Computed values

1. rhombohedral BaO3Sn(11-20) (R-3), 8.5 Å thin film: hybrid DFT (HSE06) electron affinity χ 2.47 eV; vs expt.: BaO3Sn (Pm-3m): electron affinity 3.91 eV
2. SnPtS3Se (Cm), sheet, 1 layer: HISS+SOC (remark: doubtful) electron affinity χ 4.52 eV